crystal	symmetry	case	method	remark	result	lab value
Mg₂PtZn	P4/mmm, tetragonal	-	HSE06 hybrid DFT	doubtful	mean magnitude of the group velocity on the Fermi surface 11.57 10⁵ m/s	-
vacancy-ordered double perovskite cesium hexabromoplatinate	-	-	r2SCAN meta-GGA	-	mean atomic volume 35 Å³ per atom	-
D019 Fe₃Sn	-	uniaxially strained by +1% along [11̄00]	r2SCAN meta-GGA	-	cell length a 5.519 angstrom; length of lattice vector c 4.343 angstrom; D_calc 8.355 g/cm³; average nearest-neighbor distance ⟨dNN⟩ 2.542 angstrom; shortest Sn–X distance (X in the first shell) 2.737 angstrom; longest Sn–neighbour distance in the first coordination sphere 2.786 angstrom	unstrained Fe3Sn (Ni3Sn type, P63/mmc): a = 5.46 Å (high-temperature phase)
ordered HfSi₀.₇₅Ge₀.₂₅	Pmm2, orthorhombic	-	DFT-LDA	-	density of states within about 0.2 eV of the Fermi energy 0.375 states/eV per atom	-
SrCa₂As₂P	Amm2, orthorhombic	-	PET-OMAD-S (machine-learned potential)	-	bulk modulus B0 48 GPa	-
V₂Pt	Fmmm, orthorhombic	lattice fixed to that of V₂Ni	PET-OMat-S (machine-learned potential)	-	frequency of the lowest Γ-point optical mode (negative values denote imaginary frequencies) 95.99 cm^-1	-
ZrTa₂MoSi₂	Cm, monoclinic	-	PBEsol+DMFT	-	largest local d moment surviving at long times in the paramagnet 0.124 μB; max. instantaneous d moment 1.766 μB; mass enhancement m*/m 1.038	-
ordered Mg₀.₅Cd₀.₅S₀.₅Te₀.₅	R3m, rhombohedral	+2% equibiaxial strain in (0001)	GGA-PBEsol	-	mean atomic volume 29 Å³ per atom	-
indium monoxide	I4/mmm, tetragonal	+1% equibiaxial strain in (001)	PBEsol on HSE06 bands + spin-orbit coupling	-	isotropically averaged electron mobility μe at room temperature 717.0 cm² V⁻¹ s⁻¹; electron mobility at room temperature averaged over directions in the strained plane 489.0 cm² V⁻¹ s⁻¹; electron mobility μ⊥ (perpendicular to the strained plane, T = 300 K) 1173 cm² V⁻¹ s⁻¹; hole mobility at room temperature averaged over x, y and z 92.94 cm² V⁻¹ s⁻¹; average hole mobility in the strained plane at room temperature 10.26 cm² V⁻¹ s⁻¹; hole drift mobility perpendicular to the plane of strain (T = 300 K) 258.3 cm² V⁻¹ s⁻¹	-
Pd₅AgSi	P4/mmm, tetragonal	-	HISS	-	mean atomic volume 15 Å³ per atom	-
ordered Ba₀.₂Sr₀.₆Ca₀.₂O	Cm, monoclinic	-	r2SCAN meta-GGA	doubtful	conduction-band effective mass 0.54 m_e	-
WCu₄Al₃	I4/mmm, tetragonal	-	DFT-LDA	-	mean atomic volume 13 Å³ per atom	-